1. Ti2Nb2CN3 (Amm2): r2SCAN DOS within ~0.2 eV of E_F 0.658 states/eV per atom
2. CrRh4 (I4/m), [100] axis strained uniaxially by -0.5%: AM05+SOC DOS within ~0.2 eV of E_F 1.127 states/eV per atom, largest on-site spin moment 1.904 μB, maximum absolute site-resolved orbital moment m_orb 0.017 μB
3. SrCaIr2Fe2Si4 (C222), on the lattice of SrCaIr2Fe2Ge4: MS-B86bl DOS within ~0.2 eV of E_F 0.617 states/eV per atom
4. LaAg5 (P6/mmm): WC DOS within ~0.2 eV of E_F 0.631 states/eV per atom
5. Sc2PdAg (Fm-3m): HSE06 DOS within ~0.2 eV of E_F 0.577 states/eV per atom, mean Fermi velocity ⟨v_F⟩ 6.614 10⁵ m/s
6. Sc2AsTe (P6_3/mmc), (0001)-plane biaxial strain: -3%: HSE06 DOS within ~0.2 eV of E_F 0.430 states/eV per atom, strain energy 19.65 meV/atom, avg. in-plane stress (+ = tension) -4.748 GPa
7. ZrCoNiSi2 (I-4m2): PBEsol DOS within ~0.2 eV of E_F 0.700 states/eV per atom, spin polarization near E_F 11.67 %, largest on-site spin moment 0.366 μB
8. Pd2AuIn3 (P-3m1): PBEsol DOS within ~0.2 eV of E_F 0.256 states/eV per atom
9. Pt7Ni2 (P-31m), at 2.5 GPa: r2SCAN DOS within ~0.2 eV of E_F 0.873 states/eV per atom, spin polarization near E_F -27.96 %, largest on-site spin moment 1.216 μB
10. Sr2HfZrP4 (P2/m): r2SCAN DOS within ~0.2 eV of E_F 0.098 states/eV per atom, modulus of rigidity (Hill average) 55.89 GPa, Young's modulus (Voigt–Reuss–Hill average) 136.6 GPa, ν_H 0.222, longitudinal wave velocity of the polycrystalline aggregate 5.512 km/s, transverse elastic wave velocity in the polycrystal 3.294 km/s
11. Cu5Sn (R32): LDA DOS within ~0.2 eV of E_F 0.275 states/eV per atom
12. BaSrTa2O6 (P4/mmm): PBEsol DOS within ~0.2 eV of E_F 0.237 states/eV per atom, modulus of rigidity (Hill average) 92.36 GPa, Young's modulus (Voigt–Reuss–Hill average) 239.7 GPa, elastic stiffness constant C11 403.5 GPa, elastic stiffness constant C12 93.27 GPa, elastic stiffness constant C13 95.67 GPa
13. V5Cu (Cmmm): HISS DOS within ~0.2 eV of E_F 0.723 states/eV per atom
14. BaSrPtSi (R3m), on the lattice of BaSrPtGe: PBEsol DOS within ~0.2 eV of E_F 0.678 states/eV per atom, mean Fermi velocity ⟨v_F⟩ 2.542 10⁵ m/s, Drude ħω_p (rms average over x, y and z) 2.197 eV, in-plane Drude plasma frequency 2.677 eV, ⟨ρλ⟩ (orientational average) 48.61 10⁻¹⁶ Ω m², ab-plane ρ × λ 33.81 10⁻¹⁶ Ω m²
15. NbZrC (P3m1): r2SCAN DOS within ~0.2 eV of E_F 0.964 states/eV per atom, mean Fermi velocity ⟨v_F⟩ 2.872 10⁵ m/s, Drude ħω_p (rms average over x, y and z) 4.288 eV, in-plane Drude plasma frequency 4.414 eV, intraband plasma frequency ω_p (E ∥ c) 4.026 eV, ⟨ρλ⟩ (orientational average) 8.973 10⁻¹⁶ Ω m²
16. Mo3Rh2Co (P-6m2), P = 4 GPa: PBEsol DOS within ~0.2 eV of E_F 0.939 states/eV per atom, spin polarization near E_F -9.15 %, largest on-site spin moment 0.421 μB
17. CuSi (Immm): GAM DOS within ~0.2 eV of E_F 0.256 states/eV per atom, mean Fermi velocity ⟨v_F⟩ 8.189 10⁵ m/s
18. TaNi (P4/nmm): PBEsol DOS within ~0.2 eV of E_F 0.553 states/eV per atom, mean Fermi velocity ⟨v_F⟩ 4.455 10⁵ m/s, modulus of rigidity (Hill average) 86.97 GPa, Young's modulus (Voigt–Reuss–Hill average) 231.8 GPa, elastic stiffness constant C11 298.4 GPa, elastic stiffness constant C12 206.0 GPa
19. Ba2Cu (Amm2): MS-B86bl DOS within ~0.2 eV of E_F 0.874 states/eV per atom, mean Fermi velocity ⟨v_F⟩ 3.315 10⁵ m/s
20. BaAgGa3 (I4mm), (001)-plane biaxial strain: +0.8%: r2SCAN DOS within ~0.2 eV of E_F 0.404 states/eV per atom, strain energy 0.615 meV/atom, avg. in-plane stress (+ = tension) 0.623 GPa
21. Ag2RuBr6 (Fm-3m), on the lattice of K2RuBr6: OFR2 DOS within ~0.2 eV of E_F 0.468 states/eV per atom, spin polarization near E_F -98.83 %, largest on-site spin moment 1.348 μB
22. LaAuZn2Sn (I4mm), keeping the SrAuZn2Sn lattice: HSE06 DOS within ~0.2 eV of E_F 0.353 states/eV per atom
23. ZrTaGa (Imma): r2SCAN DOS within ~0.2 eV of E_F 0.759 states/eV per atom, Drude ħω_p (rms average over x, y and z) 3.574 eV, ⟨ρλ⟩ (orientational average) 14.31 10⁻¹⁶ Ω m²
24. Ti2SSe3 (Pm), [100] axis strained uniaxially by -1.5%: r2SCAN+D3(BJ) DOS within ~0.2 eV of E_F 0.188 states/eV per atom, strain energy 0.654 meV/atom, uniaxial normal stress (compression negative) -0.615 GPa